Calculated properties

Task: estimate the GLLB-SC result for triclinic Cd2 Mg3 Se6 Zn1 (P1, triclinic) (Cm order with 40% unlike pairs).
Answer: calculated band gap 2.93 eV

Task: estimate the DFT-PBEsol result for cubic F6 O4 Pb1 Zr3 (Fm3̄m, cubic) (-0.75% biaxial strain in the (001) plane).
Answer: density 6.804 g/cm3, avg. NN distance r_NN 2.171 Å, shortest Pb nearest-neighbour distance 2.520 Å, maximum distance from Pb to its first-shell neighbors 2.520 Å and out-of-plane strain ε_⊥ for the (001) orientation 0.792 %

Q: What does SevenNet-l3i5 (machine-learned potential) give for Ni2PI (Pmn21) (remark: without LO-TO splitting)?
A: The highest phonon wavenumber at q = 0 (without LO–TO splitting) is 333 cm^-1.

Q: What does DFT (LDA) give for orthorhombic Si2 Ti1 V1 (Pmmm, orthorhombic) (+2.4% shear strain between [100] and [010])?
A: The near-Fermi-level density of states (DOS, window half-width ≈ 0.2 eV) is 0.680 states/eV per atom, the ⟨v_F⟩ is 3.879 10⁵ m/s, the strain-induced change in total energy is 4.464 meV/atom and the σ_shear is 4.564 GPa.

Q: What does LAK give for monoclinic ordered IrGe₀.₂₅Si₀.₇₅ (Pm, monoclinic)?
A: The near-Fermi-level density of states (DOS, window half-width ≈ 0.2 eV) is 0.440 states/eV per atom.

Q: What does MS2 give for Al2PSb (P3m1)?
A: The calculated band gap is 0.74 eV.

Q: What does PET-OMat-S (machine-learned potential) give for A15 V3Pt (Pm-3n) (+3% uniaxial strain along [001])?
A: The strain-induced change in total energy is 11.34 meV/atom and the stress along the uniaxial loading direction (positive for tension) is 8.581 GPa.

Q: What does LAK give for Nb3TaO8 (C222) (at 8 GPa)?
A: The calculated band gap is 0.00 eV.

Task: estimate the DFT-PBEsol result for orthorhombic Al1 B1 N1 P1 (Pmc2₁, orthorhombic).
Answer: calculated lowest direct bandgap 0.916 eV

Task: estimate the DFT-PBE result for cubic Li2 O1 (Pn3̄m, cubic) (remark: doubtful).
Answer: lowest zone-center optical phonon frequency (negative if imaginary) 22.16 cm^-1

Q: What does DFT-PBEsol give for monoclinic Nb1 Ru2 Si2 Zr1 (Pm, monoclinic)?
A: The near-Fermi-level density of states (DOS, window half-width ≈ 0.4 eV) is 0.621 states/eV per atom.

Q: What does DFT-PBEsol give for cubic Co1 Hf1 Si1 (F4̄3m, cubic) (-0.75% biaxial strain in the (110) plane)?
A: The density is 9.493 g/cm3, the avg. NN distance r_NN is 2.458 Å, the shortest Co nearest-neighbour distance is 2.453 Å, the maximum distance from Co to its first-shell neighbors is 2.488 Å and the out-of-plane strain ε_⊥ for the (110) orientation is 0.855 %.

Q: What does DFT-PBE give for MnTe (P63/mmc) (+2.4% biaxial strain in the (0001) plane, other dimensions held)?
A: The near-Fermi-level density of states (DOS, window half-width ≈ 0.2 eV) is 1.228 states/eV per atom, the ⟨v_F⟩ is 2.246 10⁵ m/s, the spin polarization near the Fermi level is -40.13 % and the largest local magnetic moment (spin contribution) is 2.576 μB.
Experiment gives unstrained MnTe (NiAs type, P63/mmc) an ordered moment of 5 μB (for Mn).

Q: What does DFT-PBE give for Fe2Co2N (P4/mmm) (-1.6% biaxial strain in the (001) plane)?
A: The volume per atom is 10.3 Å3/atom.

Task: estimate the DFT (LDA) result for a two-dimensional crystal of ordered SnS₀.₅Se₀.₅.
Answer: ionisation energy 4.57 eV

Q: What does DFT-PBEsol give for trigonal C4 Ge3 Pb1 (P3m1, trigonal) (remark: doubtful: it includes the strain energy of another functional's geometry)?
A: The enthalpy of formation is 1.23 eV per atom.

Q: What does DFT-PBEsol give for rhombohedral O3 Pb1 Ti1 (R3m, rhombohedral) (+2% uniaxial strain along [0001], other dimensions held)?
A: The calculated band gap is 2.23 eV.

Q: What does WC give for monoclinic B4 Fe3 Ni1 (Pm, monoclinic)?
A: The near-Fermi-level density of states (DOS, window half-width ≈ 0.2 eV) is 0.580 states/eV per atom, the spin polarization near the Fermi level is -62.74 % and the largest local magnetic moment (spin contribution) is 1.004 μB.

Q: What does PET-OMat-S (machine-learned potential) give for rhombohedral Al2 Cu3 Ir3 (R3̄m, rhombohedral)?
A: The elastic tensor component C11 is 206.8 GPa, the elastic tensor component C12 is 236.6 GPa, the elastic tensor component C13 is 98.32 GPa, the elastic tensor component C33 is 350.9 GPa and the elastic tensor component C44 is 6.51 GPa.

Task: estimate the DFT (r2SCAN) result for orthorhombic Mg2 Ni1 O8 V2 (Cmce, orthorhombic).
Answer: magnetic moment per atom 0.15 μ_B/atom

Task: estimate the PET-OMat-S (machine-learned potential) result for orthorhombic Ge1 Pb1 V2 (Pmmm, orthorhombic) (remark: without LO-TO splitting).
Answer: highest phonon wavenumber at q = 0 (without LO–TO splitting) 297 cm^-1

Q: What does rev-vdW-DF2 give for monoclinic Bi3 Sb1 Te6 (Pm, monoclinic) (-2.4% uniaxial strain along [100]) (remark: doubtful: the gap is so narrow that the bands may be inverted)?
A: The directional harmonic mean hole mass ⟨1/m_h*⟩⁻¹ is 0.080 m₀.

Task: estimate the DFT-PBEsol result for rhombohedral Li2 O6 P1 Sb1 (R3̄, rhombohedral).
Answer: elastic tensor component C13 132.1 GPa, elastic tensor component C33 281.1 GPa, elastic tensor component C44 144.0 GPa, VRH Poisson's ratio 0.229, polycrystalline longitudinal sound velocity 8.269 km s⁻¹ and isotropic aggregate V_S 4.901 km s⁻¹

Q: What does DFT-PBEsol give for HfMoPt8 (P-1) (+2.4% uniaxial strain along [001])?
A: The near-Fermi-level density of states (DOS, window half-width ≈ 0.2 eV) is 1.036 states/eV per atom, the strain-induced change in total energy is 7.233 meV/atom and the stress along the uniaxial loading direction (positive for tension) is 6.125 GPa.